CaCoTeO$_6$ (P312, trigonal); v2-sregTM; DOS near E$_F$ (about ±0.4 eV) 0.397 states/eV per atom; DOS spin polarization near E$_F$ -82.27 %; maximum atom-resolved spin moment 0.643 Bohr magnetons
CrAu$_8$ (I4/mmm, tetragonal); r2SCAN+rVV10; DOS near E$_F$ (about ±0.4 eV) 0.321 states/eV per atom; DOS spin polarization near E$_F$ 0.66 %; maximum atom-resolved spin moment 3.978 Bohr magnetons
BaCa$_3$Pd (Pm$\bar{3}$m, cubic), cadmium substitutional on palladium ($\mathrm{Cd_{Pd}}$), sublattice concentration 1/8; r2SCAN-L; DOS near E$_F$ (about ±0.4 eV) 0.923 states/eV per atom
ScHf$_3$Zn$_8$ (P3m1, trigonal), neutral missing zinc atom ($\mathrm{v_{Zn}}$) (site 4 of 4), 36 atoms/cell; HSE; DOS near E$_F$ (about ±0.4 eV) 0.665 states/eV per atom
YSc$_2$Al (P4/mmm, tetragonal), neutral missing aluminum atom ($\mathrm{v_{Al}}$), 32 atoms/cell; r2SCAN+SOC; DOS near E$_F$ (about ±0.4 eV) 1.327 states/eV per atom
V2MoWPd8 (I4/mmm); r²SCAN; DOS near E$_F$ (about ±0.4 eV) 0.836 states/eV per atom; ΔE$_{mix}$ vs. P4/mmm VWPd$_4$ and P4/mmm VMoPd$_4$ -1.461 meV per atom
Ba$_3$Al$_5$ (P6$_3$/mmc, hexagonal); HSE; DOS near E$_F$ (about ±0.4 eV) 0.355 states/eV per atom
Ti$_5$Nb$_2$Au (I4/mmm, tetragonal), zirconium substitutional on titanium ($\mathrm{Zr_{Ti}}$) (next to 8 Ti), sublattice concentration 1/20; BEEF-vdW; DOS near E$_F$ (about ±0.4 eV) 1.571 states/eV per atom
VCuAl (I4mm), neutral H interstitial, 27-atom cell; HSE12; DOS near E$_F$ (about ±0.4 eV) 0.337 states/eV per atom
YPtCuGa$_2$ (P4/nmm, tetragonal), gold substitutional on platinum ($\mathrm{Au_{Pt}}$), sublattice concentration 1/6; r²SCAN; DOS near E$_F$ (about ±0.4 eV) 0.453 states/eV per atom
Cu$_5$Zn$_2$Ga (I4/mmm, tetragonal); EV93; DOS near E$_F$ (about ±0.4 eV) 0.276 states/eV per atom
Ti$_6$BSb$_2$ (P$\bar{6}$2m, hexagonal); r²SCAN; DOS near E$_F$ (about ±0.4 eV) 0.569 states/eV per atom
rutile iridium dioxide, neutral missing oxygen atom ($\mathrm{v_{O}}$), 24 atoms/cell; LAK; DOS near E$_F$ (about ±0.4 eV) 0.477 states/eV per atom
Mg$_3$Ni$_4$P$_4$ (C2/m, monoclinic), aluminum substitutional on nickel ($\mathrm{Al_{Ni}}$), sublattice concentration 1/12; GGA-PBEsol; DOS near E$_F$ (about ±0.4 eV) 0.376 states/eV per atom
CoAl$_3$ (P$\bar{3}$m1, trigonal), neutral missing aluminum atom ($\mathrm{v_{Al}}$) (3-fold site), 36 atoms/cell; HSE (remark: doubtful: the run may have ended in a false, metastable or unconverged electronic or spin state); DOS near E$_F$ (about ±0.4 eV) 0.315 states/eV per atom; DOS spin polarization near E$_F$ -11.49 %; total spin magnetic moment of the cell 11.07 Bohr magnetons; maximum atom-resolved spin moment 1.743 Bohr magnetons
TiVO3 (P1), Zr substituting for Ti (site 3 of 4), 1 in 8; r²SCAN (remark: not the ground state); DOS near E$_F$ (about ±0.4 eV) 0.339 states/eV per atom; DOS spin polarization near E$_F$ -1.33 %; total spin magnetic moment of the cell 16.22 Bohr magnetons; maximum atom-resolved spin moment 1.918 Bohr magnetons